rhombohedral NaRhTe₂ in R-3m | HISS | C13 25.18 GPa | C33 55.20 GPa | C44 15.97 GPa | Poisson's ratio (Voigt–Reuss–Hill average) 0.278 | polycrystalline P-wave velocity 3.598 km s⁻¹ | shear sound speed (polycrystalline) 1.995 km s⁻¹
rhombohedral Ba₄N₂HCl in R-3m | DFT-HSE06 | C13 21.87 GPa | C33 65.17 GPa | C44 19.19 GPa | Poisson's ratio (Voigt–Reuss–Hill average) 0.280 | polycrystalline P-wave velocity 3.635 km s⁻¹ | shear sound speed (polycrystalline) 2.011 km s⁻¹
tetragonal Ga₄PAs₂Sb in I-4 | DFT-PBEsol | C13 47.84 GPa | C33 105.8 GPa | C44 52.37 GPa | Poisson's ratio (Voigt–Reuss–Hill average) 0.244 | empirical Vickers hardness estimate 6.260 GPa | polycrystalline P-wave velocity 4.865 km s⁻¹
Mg2AlNbO6 in R3 | DFT-r2SCAN | C13 109.7 GPa | C33 328.5 GPa | C44 101.4 GPa | Poisson's ratio (Voigt–Reuss–Hill average) 0.268 | polycrystalline P-wave velocity 8.779 km s⁻¹ | shear sound speed (polycrystalline) 4.946 km s⁻¹
rhombohedral CaTlSeCl in R3m | DFT (LDA) | C13 19.08 GPa | C33 38.47 GPa | C44 12.28 GPa | Poisson's ratio (Voigt–Reuss–Hill average) 0.294
tetragonal ordered Mg₀.₅Hg₀.₅S in I-42d | DFT-PBEsol | C13 52.73 GPa | C33 73.73 GPa | C44 24.91 GPa | Poisson's ratio (Voigt–Reuss–Hill average) 0.370 | polycrystalline P-wave velocity 4.008 km s⁻¹ | shear sound speed (polycrystalline) 1.823 km s⁻¹
rhombohedral HgHfF₆ in R-3 | DFT-r2SCAN (remark: doubtful: it relaxed to a cell whose proportions differ from the given one's by over 8%) | C13 16.70 GPa | C33 40.98 GPa | C44 21.30 GPa | Poisson's ratio (Voigt–Reuss–Hill average) 0.232 | polycrystalline P-wave velocity 2.112 km s⁻¹ | shear sound speed (polycrystalline) 1.248 km s⁻¹
rhombohedral MgSrF₂ in R-3m | DFT-PBEsol | C13 31.38 GPa | C33 94.81 GPa | C44 20.09 GPa | Poisson's ratio (Voigt–Reuss–Hill average) 0.408
tetragonal Al₃PAs₂ in I-4m2 | DFT-PBEsol | C13 57.76 GPa | C33 113.4 GPa | C44 54.31 GPa | Poisson's ratio (Voigt–Reuss–Hill average) 0.269 | empirical Vickers hardness estimate 6.318 GPa | polycrystalline P-wave velocity 6.341 km s⁻¹
trigonal Ge₂SnS₂Te in P3m1 | DFT-PBEsol (remark: doubtful: it relaxed to a cell whose proportions differ from the given one's by over 8%) | C13 30.69 GPa | C33 55.63 GPa | C44 27.69 GPa | Poisson's ratio (Voigt–Reuss–Hill average) 0.269 | polycrystalline P-wave velocity 3.844 km s⁻¹ | shear sound speed (polycrystalline) 2.160 km s⁻¹
tetragonal In₂Al₂AsSb₃ in P-4m2 | DFT-r2SCAN | C13 39.93 GPa | C33 77.24 GPa | C44 35.46 GPa | Poisson's ratio (Voigt–Reuss–Hill average) 0.273 | empirical Vickers hardness estimate 4.290 GPa | polycrystalline P-wave velocity 4.289 km s⁻¹
tetragonal K₂GeMoN₄ in I-4 | DFT-PBEsol | C13 51.79 GPa | C33 81.22 GPa | C44 24.97 GPa | Poisson's ratio (Voigt–Reuss–Hill average) 0.316 | polycrystalline P-wave velocity 5.239 km s⁻¹ | shear sound speed (polycrystalline) 2.719 km s⁻¹
trigonal NaLi₂LaP₂ in P-3m1 | DFT-PBEsol | C13 26.21 GPa | C33 83.37 GPa | C44 49.29 GPa | Poisson's ratio (Voigt–Reuss–Hill average) 0.173 | polycrystalline P-wave velocity 5.672 km s⁻¹ | shear sound speed (polycrystalline) 3.567 km s⁻¹
KNaHgF6 in P312 | DFT-PBEsol | C13 15.29 GPa | C33 20.41 GPa | Poisson's ratio (Voigt–Reuss–Hill average) 0.349 | polycrystalline P-wave velocity 2.776 km s⁻¹ | shear sound speed (polycrystalline) 1.335 km s⁻¹ | Debye temperature (elastic) 170.3 K
tetragonal WRu₂Ir in P4/mmm | DFT-PBEsol | C13 271.4 GPa | C33 518.4 GPa | C44 278.1 GPa | Drude plasma energy ħω_p averaged over directions 6.298 eV | basal-plane Drude plasma energy ħω_p 6.285 eV | intraband plasma energy for polarisation parallel to the c axis 6.326 eV
tetragonal MoRh₂Al in P4/mmm | DFT-PBEsol | C13 187.0 GPa | C33 365.3 GPa | C44 174.2 GPa | Poisson's ratio (Voigt–Reuss–Hill average) 0.261 | polycrystalline P-wave velocity 6.673 km s⁻¹ | shear sound speed (polycrystalline) 3.794 km s⁻¹